Pd₃CoPtNi₇ (space group Pmm2), on the lattice of Fe3CoPtNi7; r2SCAN meta-GGA; total magnetic moment per atom: 0.71 μB per atom
HgMnF6 (space group C2/m); r2SCAN+rVV10; total magnetic moment per atom: 0.38 μB per atom